pseudomorphic Ti film on the bare W-terminated WC(0001) surface; RPBE (remark: the same calculation in r2SCAN+rVV10 missed its lab check on wetting); wetting energy per atom for monolayer 1 (relative to unstrained bulk metal, negative if wetting is favorable): -0.26 eV; energy per atom to add ML 2, referenced to strain-free bulk metal: 0.01 eV; energy per atom to add ML 3, referenced to strain-free bulk metal: 0.06 eV; change in surface energy on adding the first monolayer, relative to the bulk metal: -0.57 J/m2; energy released per atom on forming the first monolayer from free gas-phase atoms (positive if exothermic): 5.07 eV
gaseous ZrMe3; ωB97M-V//PBE0-D3(BJ); electronic ground-state spin multiplicity: 2
Cu_ad on free-standing ML 2H-MoS<sub>2</sub>; dielectric-dependent range-separated hybrid r²SCAN (remark: depends on the cell's size; such values missed their lab check); charge-state transition level (0/-) referenced to the VBM: 2.87 eV; charge-state transition level (0/-) under the CBM: -0.12 eV; (0/-1) charge transition level relative to the vacuum level: -3.79 eV
reaction Ru(chd)* + O* → Ru(cyclo[CH2CHCHCHCHCH])* + OH* on Ru(0001), chd: 1,3-cyclohexadiene; optB88-vdW//rev-vdW-DF2 (remark: this method puts whole depositions too far uphill); Δ<sub>r</sub>E for separately adsorbed species: 0.42 eV
the gas-phase dissociative electron attachment e⁻ + SiMeCl3 → SiCl3 + CH3⁻; CCSD(T)//ωB97X-D3(BJ) (remark: not checked against measurements); thermochemical threshold at 0 K: 3.97 eV
GaEt3 adsorbed on a free monolayer of WSe2, coverage 0.66 per nm², intact; RPBE-D3//r²SCAN+rVV10 (remark: not checked against measurements); adsorption energy E<sub>ads</sub> (negative = exothermic): -0.86 eV
adsorbate-free AlN(10-10), neutral Be atom on Al's site, 1.23 nm² cell; RPBE//r²SCAN+rVV10 (remark: r2SCAN+rVV10 missed its lab check; a carrier lies partly on the slab's underside; may include the trapping of the dopant's carrier); E(top layer) − E(layer 6): -1.85 eV; segregation energy from the 6th to the 3rd atomic layer, negative if favorable: -0.40 eV
wurtzite CoO(0001) with 5.7 bridging OH per nm² (a model of native cobalt oxide), reaction AcOH → OAc* + H* (by O-H scission; AcOH = acetic acid), 1.40 nm² cell; optB88-vdW//r²SCAN+rVV10 (remark: not checked against measurements; this method nearly closes the oxide's gap); ΔE<sub>rxn</sub> (separated reactants → adsorbed products, surface annealed): -1.71 eV